With rev-vdW-DF2, we obtain for an ordered monolayer of the thiol C18H38S (R-SH → RS* + ½ H2, R = octadecyl) on bare Cu(100) surface (coverage 4.51 molecules nm⁻², 2 per surface cell) (remark: this kind of calculation missed its lab check; without the metal adatoms that real thiolates bind; such tilts were far too large) a mean θ_tilt (tail axis to surface normal) of 36.5 °.
With rev-vdW-DF2, we obtain for an ordered monolayer of the phosphonic acid C6H6F9O3P (R-PO(OH)2 → RPO3H* + H*, R = 1H,1H,2H,2H-perfluorohexyl, H* on a surface anion) on bare α-Al2O3(0001) (3.41 molecules per nm², 2 per cell) (remark: this kind of calculation missed its lab check; such tilts were far too large; protons moved, so the layer isn't quite the equation's product; includes a rearrangement of the surface) a mean θ_tilt (tail axis to surface normal) of 41 °.
Calculations on an ordered monolayer of the phosphonic acid C10H6F17O3P (R-PO(OH)2 → RPO3H* + H*, R = 1H,1H,2H,2H-perfluorodecyl, H* on a surface anion) on bare (001)-oriented monoclinic HfO₂ surface (coverage 2.53 molecules nm⁻², 2 per surface cell) with rev-vdW-DF2 (remark: this kind of calculation missed its lab check; such tilts were far too large; protons moved, so the layer isn't quite the equation's product; includes a rearrangement of the surface) yield a mean θ_tilt (tail axis to surface normal) of 50.5 °.
With rev-vdW-DF2, we obtain for an ordered monolayer of the alcohol C18H38O (R-OH → RO* + H*, R = octadecyl, H* on a surface anion) on bare (101)-oriented anatase TiO₂ substrate (coverage 3.45 molecules nm⁻², 2 per surface cell) (remark: this kind of calculation missed its lab check; such tilts were far too large; protons moved, so the layer isn't quite the equation's product) a mean θ_tilt (tail axis to surface normal) of 51.5 °.
Calculations on an ordered monolayer of the carboxylic acid C13H26O2 (R-COOH → RCOO* + ½ H2, R = dodecyl) on bare TiN(100) (4.48 molecules per nm², 2 per cell) with rev-vdW-DF2 (remark: this kind of calculation missed its lab check; such tilts were far too large) yield a mean θ_tilt (tail axis to surface normal) of 37 °.
With rev-vdW-DF2, we obtain for an ordered monolayer of the carboxylic acid C5H10O2 (R-COOH → RCOO* + H*, R = butyl, H* on a surface anion) on bare Cu2O(111) (4.84 molecules per nm², 3 per cell) (remark: this kind of calculation missed its lab check; such tilts were far too large; a non-stoichiometric surface may be more stable; not every molecule is bonded to the surface; protons moved, so the layer isn't quite the equation's product; includes a rearrangement of the surface) a mean θ_tilt (tail axis to surface normal) of 20.3 °.
Calculations on an ordered monolayer of the phosphonic acid C12H24F3O3P (R-PO(OH)2 → RPO3H* + ½ H2, R = 12,12,12-trifluorododecyl) on bare Mo(110) (4.09 molecules per nm², 2 per cell) with rev-vdW-DF2 (remark: this kind of calculation missed its lab check; such tilts were far too large) yield a mean θ_tilt (tail axis to surface normal) of 45 °.
Calculations on an ordered monolayer of the thiol C6H6S (R-SH → RS* + ½ H2, R = phenyl) on bare Ag(111) surface (coverage 4.63 molecules nm⁻², 2 per surface cell) with rev-vdW-DF2 (remark: this kind of calculation missed its lab check; without the metal adatoms that real thiolates bind; such tilts were far too large) yield a mean θ_tilt (tail axis to surface normal) of 24 °.
Calculations on an ordered monolayer of the sulfonic acid C4H10O3S (R-SO3H → RSO3* + ½ H2, R = butyl) on bare W(110) surface (coverage 4.04 molecules nm⁻², 2 per surface cell) with rev-vdW-DF2 (remark: this kind of calculation missed its lab check; such tilts were far too large) yield a mean θ_tilt (tail axis to surface normal) of 43 °.